[HSE] half-Heusler MgPtSb, (110)-plane biaxial strain: -0.5%: lowest Γ-point phonon frequency excluding acoustic modes (imaginary reported as negative) = 138.7 cm^-1
[SevenNet-l3i5 (machine-learned potential)] tetragonal YRhNiB2C [I-4m2, no. 119]: formation energy per atom = -0.60 eV per atom